According to PBEsol, RbLiCuAs in P2_1/m (biaxially strained by +2% in the (001) plane) has a V/N of 25.6 Å³ per atom.
At the PET-MAD-S 1.6 (machine-learned potential) level, TaSi4C5 in P3m1 (remark: doubtful: the cell is unstable against strain in DFT) shows a second-order elastic constant C44 of 106.9 GPa, a polycrystalline Poisson's ratio ν (Hill average) of 0.220, a longitudinal sound speed in the polycrystalline material of 8.672 km s⁻¹, a transverse wave speed cT in a polycrystalline solid of 5.195 km s⁻¹ and a θD from the mean sound velocity of 767.3 K.